First-principles data

Calculations on a free-standing (-101) film of 8 cation layers cut from monoclinic (P21/c) HfO2 (with 1 HCl taken up on each face per 35 Å² cell) with r2SCAN+rVV10 (remark: not checked against measurements; sensitive to the arrangement of H; the k-mesh can miss a band edge) yield an electron affinity measured from the bulk EC to the mean of the two surface vacuum levels of 3.58 eV.
With one-shot HSE06 on r2SCAN+rVV10 orbitals and geometries, we obtain for a substrate-free ultrathin film of anatase-type TiO₂ (parent space group I41/amd, (100) orientation, 8 cation layers) (2×1 slab model with a 72 Å² cross section, 7 HF added to each of its two faces) (remark: not checked against measurements; some molecules are loosely bound and turn easily; sensitive to the arrangement of H; one-shot gaps come out too wide in this compound; the k-mesh can miss a band edge) a mean electron affinity of the two faces of 4.89 eV and a theoretical electronic band gap (counting any surface states) of 4.28 eV.
With r2SCAN+rVV10, we obtain for a vacuum-separated Hf₀.₅Zr₀.₅O₂ (110) slab containing 8 cation planes and constructed from the non-centrosymmetric orthorhombic structure (space group Pca2_1) (+3% in-plane biaxial strain, no adsorbates, polar axis along [001], Hf and Zr on alternating planes) (remark: not checked against measurements; the k-mesh can miss a band edge) an electron affinity measured from the bulk EC to the mean of the two surface vacuum levels of 1.67 eV.
With r2SCAN+rVV10, we obtain for a free-standing wurtzite (P6_3mc) ZnO(112̄0) slab with 10 cation layers (3 H₂O adsorbed on each surface per 29 Å² cell) (remark: not checked against measurements; some molecules are loosely bound and turn easily; sensitive to the arrangement of H; the k-mesh can miss a band edge) an electron affinity measured from the bulk EC to the mean of the two surface vacuum levels of 4.20 eV.
With one-shot HSE06 on r2SCAN+rVV10 orbitals and geometries, we obtain for a vacuum-separated ZrO₂ (100) slab containing 6 cation layers and constructed from the monoclinic structure (space group P21/c) (2×1 surface cell, no adsorbates) (remark: not checked against measurements; the k-mesh can miss a band edge) an electron affinity measured from the bulk EC to the mean of the two surface vacuum levels of 3.20 eV.
Calculations on a free-standing wurtzite (P6_3mc) AlN(0001) slab with 6 cation layers (2×2 cell (33 Å²), adsorbed ion pairs at 3 per cell, Cl⁻ on the positive face, H⁺ on the negative face) with HSE06 on r2SCAN+rVV10 geometries (remark: not checked against measurements; sensitive to the arrangement of H; the k-mesh can miss a band edge) yield an electron affinity E_vac − EC (bulk EC, surface with positive bound polarization charge) of 3.65 eV and a χ (bulk CBM, P⁻ surface) of -0.90 eV.
With one-shot HSE06 on r2SCAN+rVV10 orbitals and geometries, we obtain for a free-standing (01-11) film of 6 cation layers cut from hexagonal (P-3m1) La2O3 (hkl for a 3.9 × 3.9 × 6.1 Å cell, 2×1 in-plane cell, +5 H₂O per face per 55 Å²) (remark: not checked against measurements; sensitive to the arrangement of H; the k-mesh can miss a band edge) an electron affinity measured from the bulk EC to the mean of the two surface vacuum levels of 1.10 eV.
Calculations on an isolated slab of 3 cation layers cleaved from bulk rutile GeO₂ (P42/mnm) along the (101) plane (uncovered surfaces) with HSE06 on r2SCAN+rVV10 geometries (remark: not checked against measurements; it may have no barrier to the lower form; only metastable; the k-mesh can miss a band edge) yield an electron affinity measured from the bulk EC to the mean of the two surface vacuum levels of 4.67 eV.
With r2SCAN+rVV10, we obtain for an unsupported 12-cation-layer slab model of the (0001) surface of α-Al₂O₃ (corundum, R3̄c) (clean slab, indexed to a 4.8 × 4.8 × 13.0 Å bulk cell) (remark: not checked against measurements; the k-mesh can miss a band edge) an electron affinity measured from the bulk EC to the mean of the two surface vacuum levels of -0.46 eV.